First-principles data

r²SCAN+rVV10 gives the band of the C-C stretch of CH3 bonded to C (the 3rd highest in wavenumber of 3 such; 2 modes per cell) at the reacting site after the step O-H* + Mo(NtBu)2(NMe2)2 → O-Mo(NtBu)2(NMe2)* + HNMe2 on hydroxylated α-cristobalite SiO2(101) (single silanols, 4.9 OH/nm²) (cell area 1.6 nm²) (remark: such values missed their lab check in r2SCAN+rVV10; the product may have lower forms) a ν̃_harm of the band's lowest-wavenumber component of 812 cm⁻¹ and a harmonic frequency ω of the band's highest-frequency mode of 816 cm⁻¹.